compound, symmetry, system, theory, result
LuInGa2O6, R3, -, MACE-MPA-0 (machine-learned potential), frequency of the lowest Γ-point optical mode (negative values denote imaginary frequencies) 117.1 cm^-1
MgF2, Imma, initial structure: C2/m, PET-MAD-S 1.6+D3(BJ) (machine-learned potential), ΔE relative to Pa-3 141.8 meV per atom
MoReS4, P-6m2, -, rev-vdW-DF2, volumetric mass density 6.432 g/cm3; average nearest-neighbour interatomic distance 2.409 Å; cell length a 3.176 Å; unit-cell parameter c 12.13 Å; S-site bond length averaged over the 3 nearest neighbours 2.409 Å
Mn2Co4GeSb, R-3m, "(0001) biaxial strain, ε = -1%", LDA, atomic volume 11.6 Å^3/atom